Calculated properties

wurtzite MgTe (P63mc) by DFT-r2SCAN -> calculated energy band gap 3.20 eV [measured: band gap = 3.49 eV (β, wurtzite, direct)]
LiPd$_{2}$Sn, (110)-cut slab, about 9 Å thick, with Ga for the outermost Sn by DFT-PBE (remark: doubtful) -> density of states within about 0.2 eV of the Fermi energy 0.454 states/eV per atom
tetragonal NbP(110) slab (I4$_{1}$md, No. 109), 4.7 Å film by DFT-PBEsol -> surface energy 2.31 J/m²
ScTaRu2Si2 (Pmn21) by r2SCAN+rVV10 (remark: doubtful: it includes the strain energy of another functional's geometry) -> heat of formation -0.82 eV/atom
tetragonal Ti$_{4}$CN(100) slab (I$\bar{4}$m2, No. 119), 8.3 Å film by RPBE -> density of states within about 0.2 eV of the Fermi energy 0.551 states/eV per atom
rhombohedral SnZnSe$_{2}$ (R3m, No. 160), two-dimensional crystal, 2 layers by PBEsol+D3 (remark: doubtful) -> IP 4.39 eV
Si$_{2}$Ge$_{2}$H, two-dimensional crystal, with Br for the outermost H by HSE06@PBE -> IP 5.71 eV
trigonal Sn$_{3}$Ge$_{4}$Si$_{5}$ (P3m1, No. 156) by DFT-PBEsol -> lattice parameter along the a axis 4.074 Å, c-axis lattice parameter 20.26 Å
Sc2GaAlO6 (R3) by DFT-PBE (remark: doubtful) -> hole eff. mass (directional harmonic avg.) 2.495 m_e
monoclinic Mo$_{4}$Re(100) slab (C2/m, No. 12), 19.1 Å film by DFT-PBEsol -> mean nearest-neighbor separation 2.620 Å, film thickness (nucleus to nucleus) 17.46 Å, smallest interatomic separation 2.499 Å
zinc-blende BP(110) slab (F$\bar{4}$3m, No. 216), 4.8 Å film by DFT-HSE06 (remark: doubtful: the step to a band edge, which was taken from another method's bands, may not hold here) -> electron affinity (EA) 5.88 eV
MnFe2Ni5 (C222), neutral Fe vacancy, 32-atom cell by DFT-PBEsol -> average outward displacement of the defect's nearest neighbors -0.028 Å, max. displacement of host atoms 0.172 Å